Computed values

PtRhAl4 (P4/mmm), uniaxially strained by +4.5% along [100]; LDA; theoretical E_gap: 0.0 eV